Computed values

[rev-vdW-DF2] α-cristobalite SiO2(101) surface with 4.9 single silanol groups per nm², band of the umbrella of CH3 bonded to N (2 modes per cell) at the reacting site after the step O-HfCl3* + Me2NNH2 → O-HfCl2(NHNMe2)* + HCl (earlier: HfCl4 binds at O-H and loses Cl as HCl), 1.6 nm² supercell (remark: not checked against measurements; the product may have lower forms): absolute IR intensity A per cell (E-field perpendicular to the surface) = 1.7 km/mol